First-principles data

compound & case & method & remark & result \\
\hline
bond scission of adsorbed CH$_3$CHCHC that gives CH$_3$CCHC* and H* on nickel (111) & - & harmonic transition-state theory on RPBE//rev-vdW-DF2 & - & log10 of the forward rate constant in s⁻¹ (200 °C) 7.2; log10 of the forward rate constant in s⁻¹ (300 °C) 8.3; log10 of the forward rate constant in s⁻¹ (400 °C) 9.1; log10 of the backward rate constant in s⁻¹ (300 °C, per site at unit coverages) 8.9 \\
amorphous InGaZnO$_4$ bearing 6.9 OH groups per square nanometer & Cl atom (in ClMoO2; bonded to Mo; accepting an H bond from O) of the adsorbed product of the step O-H* + MoO2Cl2 → O-MoO2Cl* + HCl, surface coverage 0.86 nm⁻² & r2SCAN ΔSCF on r2SCAN+rVV10 geometries & its lab check passed, but had no case like this; one small patch, and a learned potential made the glass; the surface is metastable, as it has a lower form; the product may have lower forms & core-level Cl 2p3/2 binding energy (from the vacuum level of the adsorbate-free surface, calibrated to one measured line) 204.33 eV \\
gas-phase ion-pair formation e⁻ + SnH2(tBu) → SnH2⁻ + tBu⁺ + e⁻ & - & B2GP-PLYP-D3(BJ)//ωB97X-D3(BJ) & not checked against measurements & thermochemical threshold energy at 0 K 6.96 eV \\
6 ML WSe$_2$ with layer sequence (AbA)(BcB)(CaC)(AbA)(BcB)(CaC) & registry given bottom first, anions in caps & optB86b-vdW & not checked against measurements & spacing between the facing atomic planes of layers 1 and 2 (from the bottom) 3.197 Å; spacing between the facing atomic planes of layers 2 and 3 (from the bottom) 3.197 Å; spacing between the facing atomic planes of layers 3 and 4 (from the bottom) 3.198 Å; spacing between the facing atomic planes of layers 4 and 5 (from the bottom) 3.197 Å; spacing between the facing atomic planes of layers 5 and 6 (from the bottom) 3.198 Å \\
gas-phase reaction BCl3(C2H4) → BCl3 + C2H4 & - & PBE0-D3(BJ) & a ligand is only loosely held & B-C distance to the leaving ligand in the reactant 3.428 Å; total Wiberg-Mayer bond order to the leaving ligand 0.00; Bader charge on the leaving ligand in the reactant 0.01 e; electronic dissociation energy to unrelaxed fragments 13 kJ/mol \\
reaction Ti(N(CH3)2)2Cl2* → Ti(N(CH3)2)2Cl* + Cl* on Si-terminated C54-TiSi2(111) & - & RPBE//rev-vdW-DF2 & this method puts whole depositions too far uphill & reaction energy (each species adsorbed separately) 0.30 eV \\
Pt(MeCp)(CH3)2 adsorbed on Pt(111) & - & rev-vdW-DF2 & - & shortest bond from adsorbate Pt to surface Pt 2.62 Å; shortest bond from adsorbate C to surface Pt 2.10 Å; longest Pt-C bond length within the adsorbate 2.08 Å; longest C-C bond length within the adsorbate 1.52 Å \\
tetragonal P4mm BaTiO$_3$(001) ferroelectric capacitor with Pt(001) electrodes under short-circuit boundary conditions & 17 cation planes thick, ending in TiO2, at -1% biaxial strain, fcc Pt strained to fit the film, abrupt single-domain model, planes counted from the interface that the polarization points away from & r2SCAN+rVV10 & not checked against measurements & out-of-plane polar cation-anion offset in cation plane 13 0.14 Å; out-of-plane polar cation-anion offset in cation plane 14 0.11 Å; out-of-plane polar cation-anion offset in cation plane 15 0.13 Å; out-of-plane polar cation-anion offset in cation plane 16 0.09 Å; out-of-plane polar cation-anion offset in cation plane 17 0.15 Å \\
hydroxylated m-ZrO$_2$(-111) with 4.5 bridging OH/nm² & inhibitor layer of (dimethylamino)trimethylsilane (bound by SiMe3(NMe2) + H* → SiC3H9* + C2H7N), 1.33 nm² of surface per supercell & ωB97M-V//r2SCAN+rVV10 & r2SCAN+rVV10 missed its lab check on layers' densities and losses & saturation coverage (until sites run out or further molecules gain over 0.5 eV less than the first) 3.0 molecules per nm² \\
3R-molybdenum disulfide & Cl in an interstitial position & r2SCAN+rVV10 with HSE06 band edges & a lower state may be missing & highest stable charge 1 e; lowest stable charge -1 e \\
amorphous In-Zn-O with In:Zn = 1:1 & In atom (bonded to 5 O; 3.69 Å from the defect) at interstitial H (charge -1; as H on metal; nearest metals Zn at 1.7 Å, In at 1.8 Å, Zn at 2.7 Å, Zn at 2.8 Å and Zn at 2.8 Å) & r2SCAN & such values missed their lab check, which had only other elements; a learned potential made the glass; usually not the lowest form at this charge; the sign means little, as η is near 1 & quadrupole coupling C_Q of ¹¹⁵In 255 MHz; field-gradient asymmetry η 0.97 \\
the gas-phase dissociative ionization e⁻ + GaMe2(nPr) → GaMe2⁺ + nPr + 2 e⁻ & - & r2SCAN-D4//ωB97X-D3(BJ) & not checked against measurements & thermochemical threshold energy at 0 K 8.79 eV \\
OSG (SiCOH) with one methyl group per three Si atoms (modeled as Si$_{30}$C$_{10}$O$_{55}$H$_{30}$) & reaction Si-O + HCl → Si-Cl + H-O of one molecule with one Si-O bond, at one 1.63 Å bond picked for a low product, with the attacked Si bonded to 3 O and 1 C, and the leaving O to 2 Si at an angle of 151° to the bond, in the product & r2SCAN+rVV10 & the glass is a bond-switching model & Bader charge of the attacked Si 3.08 e; Bader charge of the leaving O -1.46 e; Bader charge of the molecule's Cl -0.77 e; Bader charge of the transferred H 0.64 e \\
cerium-doped Hf$_{0.5}$Zr$_{0.5}$O$_2$, antipolar orthorhombic phase (Pbca), dopant concentration 6.25% of cation sites & epitaxially strained to the (111) plane of the polar phase at 0% biaxial strain, in its own lowest-energy orientation, single Hf$_{15}$Zr$_{15}$Ce$_2$O$_{64}$ SQS & r2SCAN+rVV10 & - & effective coordination number of Ce 6.8; mean bond length of Ce 2.264 Å; effective coordination number of Hf 6.9; mean bond length of Hf 2.140 Å; effective coordination number of Zr 6.8; mean bond length of Zr 2.152 Å \\
gaseous Hf(CH2SiMe3)Cl3 & name: trichloro(trimethylsilylmethyl)hafnium & ωB97M-V//ωB97X-D3(BJ) & - & Hf 5d share of the extra electron's orbital in the relaxed anion 63 %; Hf 6s share of the extra electron's orbital in the relaxed anion 18 %; Cl 3p share of the extra electron's orbital in the relaxed anion 7 %; share of the extra electron's orbital in the relaxed anion that lies outside the free atoms' occupied shells 8 %; root-mean-square radius of the extra electron's orbital in the relaxed anion 1.8 Å \\
amorphous In-Ga-Zn oxide (In:Ga:Zn = 2:2:1) & O atom (bonded to 2 In and 1 Ga at 1.83 to 2.11 Å), defect-free, quenched sample 8 & r2SCAN with semicore states & such values missed their lab check; a learned potential made the glass & quadrupole coupling C_Q of ¹⁷O 6.09 MHz \\